When Hg₄MgSe₂Te₃ [No. 119] is calculated with MS-B86bl, the formation enthalpy is -0.41 eV per atom.
When ZnMg₅O₆ [No. 187] is calculated with PBEsol, the formation enthalpy is -2.54 eV per atom.